Simulation summary

Task: estimate the r2SCAN+D3(BJ) result for P8Se11S [P1].
Answer: calculated energy band gap 2.01 eV

Task: estimate the r2SCAN meta-GGA result for Ti2RhPtCuAgAl2 [No. 82].
Answer: calculated energy band gap 0.00 eV